Calculated properties

Si(001)-2×1 surface without adsorbates, band of the scissor of NH2 bonded to Si (one mode per cell) at the reacting site after the step NH3(g) → NH2* + H* (at the two atoms of one dimer (bare Si and bare Si)), in-plane cell area of 2.4 nm² | r2SCAN+rVV10 (remark: not checked against measurements; this method's intensities are noisy on Si and Ge, and weak ones by twofold or more; the product may have lower forms) | infrared intensity I_⊥ (per cell, field perpendicular to the surface plane): 57 km/mol
α-cristobalite SiO2(101) with 4.9 single silanols per nm², band of the bend of OH bonded to Si (mixed with the motion of the slab's own bonds; Si-O stretch of OH bonded to Si; 2 modes per cell) at the reacting site before the step O-H* + Hf(MeCp)2Me(OMe) → O-Hf(MeCp)2(OMe)* + CH4, 1.6 nm² cell | DFT-PBEsol (remark: not checked against measurements; rough, from few k-points) | infrared band strength per cell, summed over the two in-plane axes: 110 km/mol
(0001)-oriented β-Si3N4 with 6.0 NH2 and 6.0 NH surface species per nm², band of the symmetric N-H stretch of hydrogen-bonded NH2 bonded to Si (one mode per cell) at the reacting site before the step N-MoF5* + N2H4 → N-MoF4(NHNH2)* + HF (earlier: MoF6 binds at N-H and loses F as HF; one surface proton had also moved), in-plane cell area of 1.5 nm² | DFT-PBEsol (remark: not checked against measurements; rough, from few k-points) | infrared band strength per cell, summed over the two in-plane axes: 330 km/mol